First-principles data

crystal  symmetry  case  theory  nuclear quadrupole coupling constant CQ of ⁷³Ge [MHz]  quadrupole asymmetry parameter  Voronoi spin population of the atom [electrons]  s-orbital spin population in the atom's PAW sphere [electrons]  p-orbital spin population in the atom's PAW sphere [electrons]  Nd↑ − Nd↓ in the atom's PAW sphere [electrons]
rutile GeO2  P42/mnm  F on O's site next to a vacancy of Ge, charge -2, spin 1/2, about Cs symmetry, nucleus: Ge with 6 O at 1.86 to 1.91 Å, 1.91 Å from the atom with the most spin  HSE  13.9  0.34  -0.008  -0.004  -0.009  -0.001